r²SCAN+rVV10 gives Ge0.2Sb0.38Te0.23Se0.19 glass (remark: a learned potential made the glass) a phonon heat capacity Cv(500 K) in the harmonic approximation of 0.235 kJ/(kg K) and a phonon heat capacity Cv(600 K) in the harmonic approximation of 0.235 kJ/(kg K).